First-principles data

Task: estimate the r2SCAN meta-GGA result for the (112̄1) face of YPd₂Al₃ intermetallic in P6/mmm, #191.
Answer: γ_surf 1.59 J m-2

Q: What does r2SCAN meta-GGA give for Hg₂SiO₄ in Pnma, #62?
A: The shear modulus of elasticity is 14 GPa and the Young's modulus is 40 GPa.